triclinic ordered AuTe0.25Se0.25S1.5 (P1, triclinic) was studied in HSE06, where its onset of strong absorption (10 per μm) equals 2.168 eV, its reflectance at 589 nm equals 33.99 %, its refractive index at 589 nm equals 3.757, its extinction coefficient at 589 nm equals 0.370, its refractive index at 193 nm equals 2.078 and its extinction coefficient at 193 nm equals 1.520.
Within PBEsol, hexagonal LaF3 (lanthanum fluoride) (P6_3/mmc, hexagonal) is found to have an onset of strong absorption (10 per μm) of 6.669 eV, a reflectance at 589 nm of 7.515 %, a refractive index at 589 nm of 1.755, an extinction coefficient at 589 nm of 0.000, a refractive index at 193 nm of 2.177 and an extinction coefficient at 193 nm of 0.013. When LaF3 (P-3c1) is measured, the refractive index is 1.592 (single crystal, at 1064 nm, 300 K).